Calculated properties

a-In–Ga–Zn–O with cation ratio In:Ga:Zn = 1:4:1, O atom (bonded to 1 In and 2 Ga; 3.35 Å from the defect) at interstitial H (charge +1; as a hydroxyl; nearest metals Ga at 2.3 Å, In at 2.8 Å, Ga at 3.0 Å, Zn at 3.1 Å and Ga at 3.2 Å) | LAK on r2SCAN geometries (remark: such values missed their lab check; a learned potential made the glass; includes a lasting rearrangement of the glass) | ¹⁷O quadrupolar coupling constant C_Q 4.92 MHz
a-In–Ga–Zn–O with cation ratio In:Ga:Zn = 2:1:3, In atom (with a share of the trapped electrons; neighbours O at 2.07, 2.24, 2.24 and 2.61 Å; nearest metal Zn at 2.80 Å; 2.66 Å from the defect) at interstitial H (charge -1; as a hydroxyl; nearest metals Zn at 2.5 Å, In at 2.7 Å, Zn at 2.7 Å, Zn at 2.8 Å and In at 3.1 Å) | DFT (r2SCAN) (remark: not checked against measurements; a learned potential made the glass; metals trap two of the electrons, and in HSE06 such forms are almost never as stable as charge +1; includes a lasting rearrangement of the glass; without the cell's charged background, about 0.2 eV higher per unit of positive charge; with the core hole its sign may differ) | initial-state indium 1s core-electron binding energy minus its mean value in the film without defects 0.59 eV | initial-state In 1s core-level binding energy shift relative to the same atom in the defect-free structure 0.51 eV
the aqueous cleavage of the Si-Si bond of Si(OH)3-SiH2PH2 (a cluster model of phosphorus-doped silicon) by F⁻, 3 further explicit waters, etchant at 1 mol/L, an alternative to the lowest path found, associative path | r2SCAN-D4/SMD//B3LYP-D4 (remark: this method missed its lab check) | effective activation Gibbs energy at 25 °C (maximum rise above the lowest preceding minimum, reactants included) 45.1 kJ mol⁻¹
amorphous ZnSnO3, reaction Sn-O + H2 → Sn-H + H-O of one molecule with one Sn-O bond, at one 2 Å bond picked as typical, with the attacked Sn bonded to 5 O, and the leaving O to 2 Sn and 1 Zn at angles of 126° and 132° to the bond, in the product | r2SCAN+rVV10 (remark: a learned potential made the glass; reducing the cations instead may be far more favourable; the attacked bond doesn't fully break) | net Bader charge of the tin atom under attack 2.34 e | net Bader charge on the departing O -1.31 e | Bader charge on the attacking H atom of the molecule -0.35 e | net atomic charge of the transferred H from Bader analysis 0.64 e
aqueous Ge–Si oxidation reaction between H₂O₂ and the Ge(SiH₃)(OH)₂–SiH₃ molecular cluster model of SiGe, 6 extra explicit H2O, [etchant] = 1 M, multistep oxidation, not the lowest path found | ωB97M-V/C-PCM//B3LYP-D4 (remark: this method missed its lab check; rough, as a constrained structure stands in for a saddle; ωB97M-V's barriers for Ge and SiGe are far above those from measured etch rates) | effective activation Gibbs energy at 25 °C (maximum rise above the lowest preceding minimum, reactants included) 88.0 kJ mol⁻¹
OH⁻ attack on a Si(OH)₂F-OSiH₃ cluster representing SiO₂ with Si–O bond rupture in aqueous medium, explicit solvation by 6 further H2O, 1 mol dm⁻³ etchant, by an associative mechanism | LC-ωPBE-D3(BJ)/SMD//B3LYP-D4 (remark: this method missed its lab check; the change with temperature is unreliable) | base-10 logarithm of the per-bond Eyring rate in s⁻¹ at 80 °C and an etchant concentration of 1 mol L⁻¹ 4.1
vitreous GeSe, reaction Ge-Ge + HF → Ge-F + H-Ge of one molecule with one Ge-Ge bond, transition state at a representative Ge–Ge bond (2.55 Å), attacked Ge environment 2 Se + 2 Ge, leaving Ge environment 3 Se + 1 Ge at 105°, 115° and 132° to the bond | r2SCAN+rVV10 (remark: a learned potential made the glass) | imaginary vibrational frequency with the remaining glass atoms frozen 114 cm⁻¹ | internuclear distance r(Ge–Ge), attacked atom to leaving atom 3.38 angstrom | distance between the attacked Ge and the F of the molecule 2.29 angstrom | F–H distance (F from the molecule, H the transferred atom) 1.03 angstrom | separation between the departing germanium and the hydrogen being transferred 1.90 angstrom
low-cristobalite SiO₂(101) (single-silanol coverage: 4.9 nm⁻²), loss peak (mostly the O-H stretch of weakly hydrogen-bonded OH bonded to Si; the higher in wavenumber of 2 such) in the infrared difference spectrum (after less before, reacting groups only, field normal to the surface, 20 cm-1 line width) of the step O-H* + Ru(EtCp)(dmpd) → O-Ru(dmpd)* + EtCpH (dmpd = 2,4-dimethylpentadienyl), 1.6 nm² supercell | r2SCAN+rVV10 (remark: not checked against measurements; the product may have lower forms) | equivalent single-line IR intensity of the bleach (peak-height basis, per cell) 8.9 km/mol
zinc-blende GeSi (F-43m), Au on Si's site, ordered model, charge +1, no free-carrier scattering, 1e20 defects/cm³ | PBEsol (partly with r2SCAN force constants) + T-matrix and Boltzmann transport (remark: the same calculation in r2SCAN missed its lab check on dopants that give free carriers; rough, as its electronic state depends on the k-points; the real, disordered material conducts heat much less well; the force constants are rough) | κ_lat(200 K) 22.0 W/(m·K) | κ_lat(400 K) 16.1 W/(m·K) | κ_lat(600 K) 13.1 W/(m·K)
zinc-blende InP (F-43m), O on P's site next to O on P's site, charge 0, C2v symmetry | DFT (r2SCAN) | ⟨d(O–In)⟩ (other O of the defect pair, 3 neighbors, 64-site cell, 1 k-point) 2.221 angstrom | average distance between one of the two defect O atoms and 3 neighboring In atoms (64-site supercell, single k-point) 2.208 angstrom | net spin magnetic moment 0 μ_B
Mo₂C (dimolybdenum carbide) (Pbcn, #60), V dissolved, chemical-potential range limited by precipitation of the pure elements or by vacancies forming spontaneously, without other compounds as competing phases | PBEsol on r2SCAN geometries (remark: the same calculation in r2SCAN missed its lab check; this route is in doubt) | equilibrium activation energy for diffusion by the Mo vacancy mechanism, relative to its most stable site (Mo-rich limit) 5.60 eV | activation energy for Mo-vacancy-mediated diffusion at equilibrium under C-rich conditions, referenced to the most stable site 5.30 eV
a free-standing (100) film of 6 cation layers cut from polar orthorhombic (Pca21) Hf0.5Zr0.5O2, polar axis c, Hf and Zr in alternate planes, 1×2 cell, bare, doped with 2 Ga for Hf and 1 O vacancy per 51 Å² cell, dopants in the middle layers | r2SCAN on r2SCAN+rVV10 geometries (remark: not checked against measurements; the doped film is only metastable) | solution energy per Ga, taking up β-Ga₂O₃ and giving off monoclinic HfO₂ 1.048 eV per Ga